Simulation summary

CuSbTe (space group C2/m), scheme: MBD-FI, parts: layers by HSE06 without dispersion (on r²SCAN+rVV10's structures) -> E_exf (HSE06, no dispersion) 1.6 meV/Å²
Pb2Mn3O8 (space group C2/m), scheme: MBD-FI, parts: layers by HSE06 without dispersion (on r²SCAN+rVV10's structures) -> E_exf (HSE06, no dispersion) 2.0 meV/Å²